DFT results

formula & symmetry & case & theory & remark & result \\
\hline
baddeleyite-type HfO$_2$ & - & H interstitial complexed with Sn on the Hf site, spin magnetic moments of 0 and 1 μB in charge states -1 and -2, respectively, metastable in charge state -2 & DD-r²SCAN & one charge is never the lowest (negative U); the pair isn't bound at some charges; the host also self-traps holes; such values missed their lab check & PL band width W(0 K) for hole capture by the -2 state 0.63 eV \\
β-SiC & - & Au on the Si site, total spin moment of 3 μB in the 0 charge state and 2 μB in the -1 charge state & r²SCAN & the spin is unsure; such values missed their lab check & PL band width W(0 K) for hole capture by the -1 state 0.29 eV \\
α-Al2O3 & R-3c & Ga on Al's site next to interstitial H, net spin 1 μB at charge 0 and 0 μB at charge -1 & r²SCAN & one charge is never the lowest (negative U); such values missed their lab check & 0 K emission peak width (FWHM) for capture of a CBM electron by the 0 charge state 0.79 eV; PL band width W(0 K) for hole capture by the -1 state 0.73 eV \\